Simulation summary

Q: What does r2SCAN+rVV10//rev-vdW-DF2 give for adsorbed WOF4 + adsorbed H → adsorbed WOF3 + adsorbed HF on Si-terminated tetragonal WSi2(112) (remark: the same calculation in rev-vdW-DF2 missed its lab check)?
A: The activation barrier from the separately adsorbed reactants is 1.60 eV.

Q: What does rev-vdW-DF2 give for the step in which adsorbed CHCH(O)CHC and adsorbed O react to give adsorbed CCHCH(C)O and adsorbed OH on Ru(0001) (remark: this method missed its lab check)?
A: The activation barrier from the separately adsorbed reactants is 1.58 eV.